DFT results

When the RbCa2Cl5(100) surface (#71) (10.5 Å film) is calculated with PBEsol, the calculated direct band gap is 4.244 eV.
We ran HSE12s on BeTlSbCl6 (#143) and found that its calculated direct band gap is 4.754 eV and its directionally averaged hole effective mass (harmonic mean) is 1.890 m₀.